Simulation summary

Formula & Symmetry & Case & Functional & Computed band gap [eV] \\
\hline
LaFeNi4 & P-6m2 & +1.2% biaxial strain in the (11-20) plane & PBEsol & 0.0 \\
RuO4 & C2/c, monoclinic & under 2 GPa & vdW-DF-C09 & 2.0 \\